Simulation summary

trigonal Sc2InGa3N6 (space group No. 164), in the Sc2InAl3N6 lattice by HSE06+BSE => refractive index at 589 nm with excitons 2.872
trigonal GaSiCN (space group No. 156) by HSE06+BSE => refractive index at 589 nm with excitons 2.594
cubic SrF2 (space group No. 225) by G0W0+BSE => refractive index at 589 nm with excitons 1.511; vs observed: refractive index 1.438 (single crystal, at 589 nm, undoped, refractometer)
SrHOBr (space group P63mc), on the lattice of SrHOCl by HSE06+BSE => refractive index at 589 nm with excitons 1.893
rhombohedral Ga3AlN4 (space group No. 160), +1.6% uniaxial strain parallel to [11-20] by HSE06+BSE => refractive index at 589 nm with excitons 2.364
cubic Ca3SbBr3 (space group No. 221) by G0W0+BSE => refractive index at 589 nm with excitons 2.199
trigonal ZnS (space group No. 156) by HSE06+BSE => refractive index at 589 nm with excitons 2.551; vs observed: ZnS (cubic, F-43m): refractive index 2.36 (polycrystal, at 600 nm, CVD, hot isostatically pressed, multispectral grade)
tetragonal BiAlO3 (space group No. 99), at 10 GPa by HSE06+BSE => refractive index at 589 nm with excitons 2.635
t-HfO2, +2% strain along [110], no Poisson relaxation by HSE06+BSE => refractive index at 589 nm with excitons 2.250; vs observed: unstrained HfO2 (phase not stated): refractive index 1.95 (infrared)
hexagonal CsY2TlSe4 (space group No. 187), +1% uniaxial strain parallel to [0001] by HSE06+BSE => refractive index at 589 nm with excitons 2.815
MgZnO2 (space group P3m1), +4.5% uniaxial strain along [0001] by HSE06+BSE => refractive index at 589 nm with excitons 1.985
hexagonal BaHOBr (space group No. 186) by HSE06+BSE => refractive index at 589 nm with excitons 1.882
rhombohedral MgGaAlO4 (space group No. 160) by G0W0+BSE => refractive index at 589 nm with excitons 1.817
monoclinic GaSbTa2O8 (space group No. 3) by HSE06+BSE => refractive index at 589 nm with excitons 2.526
rhombohedral ZnY2GeO6 (space group No. 148) by G0W0+BSE => refractive index at 589 nm with excitons 2.037
trigonal Ba3HfSn2O9 (space group No. 164) by HSE06+BSE => refractive index at 589 nm with excitons 2.149
YAP (YAlO3), biaxial ε∥ = -2.4%, (001) plane by HSE06+BSE => refractive index at 589 nm with excitons 2.039; vs observed: unstrained YAlO3 (Pnma): refractive index 1.95 (298 K, Ce-activated)
monoclinic CaZrGeO5 (space group No. 15), biaxial ε∥ = +0.8%, (001) plane by HSE06+BSE => refractive index at 589 nm with excitons 2.007
rhombohedral Ga2O3 (space group No. 148) by HSE06+BSE => refractive index at 589 nm with excitons 2.016; vs observed: Ga2O3 (C2/m): refractive index 1.88 (single crystal, at 980 nm, higher of two values)
monoclinic Mg2SiGeO6 (space group No. 12) by HSE06+BSE => refractive index at 589 nm with excitons 1.899
tetragonal AlB3N4 (space group No. 115), biaxial ε∥ = +2.4%, (001) plane by HSE06+BSE => refractive index at 589 nm with excitons 2.168
orthorhombic Mg3ZnSe4 (space group No. 38), biaxial ε∥ = -1%, (010) plane by HSE06+BSE => refractive index at 589 nm with excitons 2.457
orthorhombic Si2N2O (space group No. 36), under +2.25% shear between [001] and [100] by HSE06+BSE => refractive index at 589 nm with excitons 1.921; vs observed: unstrained Si2N2O (sinoite, Cmc21): refractive index 1.855 (at 589 nm, greatest principal value)
monoclinic Sr2HfSnO6 (space group No. 12) by HSE06+BSE => refractive index at 589 nm with excitons 2.076